With r2SCAN, we obtain for tetragonal nickel protactinium telluride NiPaTe (No. 129) a volume of 25 A^3/atom.